RbTcCl6 [R-3m]; r2SCAN+rVV10; formation energy from the elements: -1.28 eV per atom
Sc3RuGe3 [C2/m]; DFT-r2SCAN; formation energy from the elements: -0.84 eV per atom
LaOScY2 [P4/mmm]; DFT-r2SCAN; formation energy from the elements: -1.21 eV per atom
copper(I) sulfide [Imm2]; DFT-r2SCAN; formation energy from the elements: -0.16 eV per atom; vs observed: Cu2S (chalcocite, P21/c): formation enthalpy = -79.5 kJ/mol (298.15 K)
C14H18N2OS [P-1]; r2SCAN+rVV10; formation energy from the elements: -0.15 eV per atom
Ca2Cl6KLi [R3]; r2SCAN+rVV10; formation energy from the elements: -2.54 eV per atom
GaNi2Sc2 [C2/c]; DFT-r2SCAN; formation energy from the elements: -0.61 eV per atom
thallium chlorate [R3m]; DFT-r2SCAN; formation energy from the elements: -0.34 eV per atom; vs observed: TlClO3 (phase not stated): formation enthalpy = -134 kJ/mol (298 K)
B2CrO6 [Ibam]; DFT-r2SCAN; formation energy from the elements: -2.07 eV per atom
AuCuInMg [F-43m]; DFT-r2SCAN; formation energy from the elements: -0.24 eV per atom
N3Ti4Y2Zn3 [C2/c]; DFT-r2SCAN; formation energy from the elements: -1.20 eV per atom
AuCu5 [P-62m]; DFT-r2SCAN; formation energy from the elements: 0.00 eV per atom
La3Pd4Pt2Si6 [P4mm]; DFT-r2SCAN; formation energy from the elements: -1.05 eV per atom
Br6IrK2Na [R-3]; r2SCAN+rVV10; formation energy from the elements: -1.27 eV per atom
Ti9Zn2Al [P4/mmm]; DFT-r2SCAN; formation energy from the elements: -0.17 eV per atom
CuPtSi [F-43m]; DFT-r2SCAN; formation energy from the elements: -0.40 eV per atom
Pd5VZn4 [P4/mmm]; DFT-r2SCAN; formation energy from the elements: -0.52 eV per atom
Cl5KLiY [C2/c]; r2SCAN+rVV10; formation energy from the elements: -2.46 eV per atom
K2Mn(OH)6 [R-3]; r2SCAN+U; formation energy from the elements: -1.48 eV per atom
Ni4Si4Ti3 [Immm]; DFT-r2SCAN; formation energy from the elements: -0.80 eV per atom
AuPd3Ti [P-1]; DFT-r2SCAN; formation energy from the elements: -0.47 eV per atom
AuBr8Tl5 [I-4]; r2SCAN+rVV10; formation energy from the elements: -0.71 eV per atom
Cr6TiW5 [Immm]; DFT-r2SCAN; formation energy from the elements: 0.11 eV per atom
CdF3Li [P6_322]; DFT-r2SCAN; formation energy from the elements: -2.72 eV per atom
Ag7PdF12 [R-3]; DFT-r2SCAN; formation energy from the elements: -1.25 eV per atom
Ba2Ag3In2 [Cmcm]; DFT-r2SCAN; formation energy from the elements: -0.36 eV per atom
Rb2U(PO4)2 [P-3]; r2SCAN+U; formation energy from the elements: -2.85 eV per atom
Al8PdSc2 [P4/mmm]; DFT-r2SCAN; formation energy from the elements: -0.53 eV per atom
Al3BaCu2 [P6/mmm]; DFT-r2SCAN; formation energy from the elements: -0.24 eV per atom
AlAuCu2Se4 [I-42m]; DFT-r2SCAN; formation energy from the elements: -0.38 eV per atom
CoNi4Pt [Imma]; DFT-r2SCAN; formation energy from the elements: 0.04 eV per atom
Ba2Ca3Zn2 [Cmmm]; DFT-r2SCAN; formation energy from the elements: -0.11 eV per atom